[DD-PBE0] interstitial H in amorphous In-Ga-Zn oxide (In:Ga:Zn = 3:2:1), 174-atom sample no. 3 (remark: a learned potential made the glass; the activation energy is too high, to judge by measurements): long-range Em from the lowest-energy site in the +1 charge state = 1.48 eV
[PBEsol on HSE06 geometries] monoclinic HfO₂(001) slab supported on non-crystalline SiO₂, interstitial H (charge +1; 2.2 Å into the amorphous SiO2 from the interface; nearest its centre are H at 0.0 Å, O at 1.0 Å and O at 2.1 Å) in a stack (remark: atoms' shifts narrowly missed their lab check; one small model of the interface; includes a wider rearrangement of the stack): initial-state contribution to the defect-induced O 1s binding-energy shift of an atom 1.0 Å from the defect's center = 0.26 eV, initial-state contribution to the defect-induced O 1s binding-energy shift of an atom 2.1 Å from the defect's center = 0.48 eV, initial-state contribution to the defect-induced Si 2p binding-energy shift of an atom 2.2 Å from the defect's center = 0.20 eV, initial-state contribution to the defect-induced O 1s binding-energy shift of an atom 2.7 Å from the defect's center = 0.29 eV, initial-state contribution to the defect-induced Si 2p binding-energy shift of an atom 2.9 Å from the defect's center = 0.68 eV, initial-state contribution to the defect-induced O 1s binding-energy shift of an atom 2.9 Å from the defect's center = -0.03 eV
[CCSD(T)//ωB97X-D3(BJ)] gas-phase DEA channel AlH(PH₃) + e⁻ → AlH⁻ + PH₃ (remark: not checked against measurements): thermochemical threshold Eth(0 K) = 0.01 eV
[RPBE] interfacial S in the Ir(111)/N-TiN(111) coincidence interface (N-terminated TiN), area per solute 1.02 nm², supercell with 16:13 surface cells, rotation angle 13.9°, in-plane strains in TiN of 0.8% and 0.8% (remark: not checked against measurements; an idealized interface, with no sites tried inside the TiN): min E_seg vs. substitutional solute in bulk Ir (E_seg < 0: segregation favored) = -2.21 eV